Simulation summary

When Te2Se in P63mc is calculated with r²SCAN+rVV10, the net moment is 0.0 μB/atom.

We ran r²SCAN+rVV10 on Ni2ZrS4 in P63/mmc and found that its net moment is 0.0 μB/atom.

When Zn₂PdIrS₅ in P1 is calculated with r²SCAN+rVV10, the net moment is 0.0 μB/atom.

When Bi₄O₅S in Cc is calculated with r²SCAN+rVV10, the net moment is 0.0 μB/atom.